DFT results

| Formula | Case | Functional | Remark | Result |
|---|---|---|---|---|
| breaking of the Si–Ge bond in the SiGe model compound Si(GeH₃)(OH)₂-GeH₃ by the HO₂⁻ ion (its O–O bond remaining unbroken) under aqueous conditions | 1 M etchant, 3 more waters treated explicitly, associative channel | PBE0-D3(BJ)/SMD//B3LYP-D4 | this method missed its lab check; ωB97M-V's barriers for Ge and SiGe are far above those from measured etch rates | ΔG‡(25 °C, largest rise from reactants or any earlier minimum) 45.7 kJ/mol; log10 of the Eyring rate constant per bond (s⁻¹) at 25 °C and 1 M etchant 4.8 |
| the aqueous cleavage of the Si-Si bond of Si(SiH3)2(OH)-SiH3 (a cluster model of silicon) by HF2⁻ with NH4⁺ | 3 further explicit waters, etchant at 1 mol/L, its parts already together, associative path | ωB97M-V/C-PCM//B3LYP-D4 | this method missed its lab check | ΔG‡(25 °C, largest rise from reactants or any earlier minimum) 89.2 kJ/mol; log10(k_Eyring/s⁻¹) per bond at 25 °C with 1 mol/L pre-associated etchant -2.8 |
| Si–Ge bond cleavage in SiH₂F-GeH₃ (a cluster model of SiGe) by OH⁻ in aqueous solution | 1 M etchant, 3 more waters treated explicitly, associative channel | ωB97M-V/SMD//B3LYP-D4 | this method missed its lab check; rough, as its top isn't a saddle; ωB97M-V's barriers for Ge and SiGe are far above those from measured etch rates | ΔG‡(25 °C, largest rise from reactants or any earlier minimum) 34.7 kJ/mol; log10 of the Eyring rate constant per bond (s⁻¹) at 25 °C and 1 M etchant 6.7 |
| the aqueous cleavage of the Ge-Si bond of Ge(SiH3)F2-SiH3 (a cluster model of SiGe) by OH⁻ | 3 further explicit waters, etchant at 1 mol/L, associative path | r2SCAN-D4/SMD//B3LYP-D4 | this method missed its lab check; ωB97M-V's barriers for Ge and SiGe are far above those from measured etch rates | ΔG‡(25 °C, largest rise from reactants or any earlier minimum) 109.5 kJ/mol; log10 of the Eyring rate constant per bond (s⁻¹) at 25 °C and 1 M etchant -6.4 |